{"formula": "Pb2GeS4", "sg": "P21", "xc": "r2SCAN+rVV10", "magnetic moment per atom [μ_B/atom]": 0.00}
{"formula": "CsF3 (cesium fluoride)", "sg": "I4/mcm", "xc": "r2SCAN", "magnetic moment per atom [μ_B/atom]": 0.00}
{"formula": "MgRu6P4 (magnesium ruthenium phosphide)", "sg": "P-6m2", "xc": "r2SCAN+rVV10", "calculated electronic band gap [eV]": 0.00}
{"formula": "Cs2SnICl3", "sg": "Aem2", "xc": "r2SCAN", "r2SCAN electronic dielectric constant": 3.75}
{"formula": "NaCrSnS4 (sodium chromium tin sulfide)", "sg": "Pm", "xc": "r2SCAN", "formation enthalpy [eV/atom]": -0.95}
{"formula": "ScI3 (scandium iodide)", "sg": "R-3", "xc": "r2SCAN+rVV10", "conduction-band effective mass [m_0]": 2.88}
{"formula": "Na2SiO3", "sg": "Cmc21", "xc": "r2SCAN, for one domain at 0 K", "absolute value of the piezoelectric charge constant d_33 along the c axis [pC/N]": 5.7}
{"formula": "RaBaNH", "sg": "R-3m", "xc": "G0W0 with spin-orbit coupling", "calculated electronic band gap [eV]": 1.84}
{"formula": "Mg2Ir4CuSiB2", "sg": "P4/mbm", "xc": "a learned potential, Reuss's bound at 300 K, on a structure that the potential relaxed and DFT didn't", "MLIP-predicted bulk modulus (Reuss average) at 300 K [GPa]": 214}
{"formula": "Nb3B5 (niobium boride)", "sg": "P-62m", "xc": "r2SCAN, from the optical spectrum", "plasma frequency of the Drude term [eV]": 3.54}
{"formula": "LiMgB", "sg": "Pnma", "xc": "r2SCAN", "calculated electronic band gap [eV]": 0.00}
{"formula": "intermetallic Li2LaAl4", "sg": "R-3m", "xc": "PBEsol", "mean atomic volume [Å³/atom]": 19.6}
{"formula": "LiBiS2 (lithium bismuth sulfide)", "sg": "Fd-3m", "xc": "r2SCAN+D4", "electron density-of-states effective mass [m_0]": 2.17, "smallest vertical gap to the next band up among states near the conduction band edge [eV]": 0.00, "electron effective mass in the lightest direction [m_0]": 0.39, "effective electron mass m_n* in the direction of largest mass [m_0]": 0.39, "CB to CB+1 separation ΔE at the CBM k-point [eV]": 0.00, "m*_DOS,h [m_0]": 9.02}
{"formula": "RbLiZn2Te3 (rubidium lithium zinc telluride)", "sg": "Ama2", "xc": "r2SCAN", "calculated lowest direct bandgap [eV]": 1.19}
{"formula": "Nb6GeSb (201) surface", "sg": "Pm-3", "xc": "r2SCAN", "vacuum work function [eV]": 3.98}
{"formula": "LiMgF3", "sg": "Cmcm", "xc": "r2SCAN", "calculated lowest direct bandgap [eV]": 8.37}